rVV10 predicts that monoclinic C3HFTe3 in No. 14 (4 GPa) has an electronic DOS in a window of about ±0.4 eV centered on the Fermi energy of 0.183 states/eV per atom.

r2SCAN predicts that monoclinic C4H7I2NTe2 in No. 9 has a static relative permittivity of 7.

LDA gives hexagonal Fe3As in No. 194 (remark: doubtful: it includes the strain energy of another functional's geometry) a ΔE relative to Pm-3m of -43.09 meV/atom.

PET-OMat-S (machine-learned potential) gives orthorhombic Al6Zn6Y2La in No. 69 (remark: without LO-TO splitting) a top zone-centre optical mode of 293 cm⁻¹.

r2SCAN gives Sr2Zn4GeSi3 in P-4m2 (+2% biaxial strain in the (001) plane) an electronic DOS in a window of about ±0.2 eV centered on the Fermi energy of 0.225 states/eV per atom, a strain-induced change in total energy of 6.423 meV/atom and an average in-plane stress (tensile positive) of 2.501 GPa.

PET-OMat-S (machine-learned potential) gives tetragonal Ni4Sc8ZnLi3 in No. 139 a cell volume per atom of 18 A^3/atom.

PET-OMat-S (machine-learned potential) predicts that tetragonal Fe5BGe2 in No. 140 has a C44 of 43.86 GPa, a Poisson's ratio νH in the Hill approximation of 0.293, a longitudinal acoustic velocity (polycrystalline average) of 5.129 km s⁻¹, an isotropic aggregate VS of 2.776 km s⁻¹ and a Debye temperature derived from elastic moduli of 411.2 K.

r2SCAN gives hexagonal NbTaC2 in No. 187 (5 GPa) a lattice parameter a of 3.088 angstrom, a lattice constant c of 5.329 angstrom, a density ρ of 11.24 g cm⁻³ and a nearest-neighbor distance averaged over all atoms of 2.224 angstrom.

r²SCAN+D3(BJ) gives Hf3PtS7Se in P3m1 a theoretical Eg of 0.8 eV.

r2SCAN gives tetragonal AlCu2Ti in No. 123 an electronic DOS in a window of about ±0.2 eV centered on the Fermi energy of 0.475 states/eV per atom, a Fermi-surface average of vF of 5.885 10⁵ m/s, a spin polarization around the Fermi energy of 10.47 %, a G_VRH of 73.66 GPa, an E_Hill of 187.9 GPa and a C11 of 213.8 GPa.

r2SCAN gives PdTe5 in C2/m (-1% biaxial strain in the (001) plane) a lattice parameter a of 7.892 angstrom, a unit-cell edge length b of 4.063 angstrom, a lattice constant c of 11.07 angstrom, a density ρ of 6.978 g cm⁻³, a nearest-neighbor distance averaged over all atoms of 2.814 angstrom and a shortest Te–X distance (X in the first shell) of 2.683 angstrom.

HSE06+D3 gives C7H8Cl2O4 in C2 (at 4 GPa) a distance from Cl to its farthest first-shell neighbor of 1.741 angstrom and a ΔV/V0 of -17.67 %.